First-principles data

formula; symmetry; case; method; tensile surface stress averaged over directions [N/m]
V2Te2O9; Fdd2; (010) surface, ending in O over O and V; r²SCAN; 0.9
triclinic La₂W₂O₉; P1̄; (010) face, top layer W, then 2 O; r²SCAN; 0.7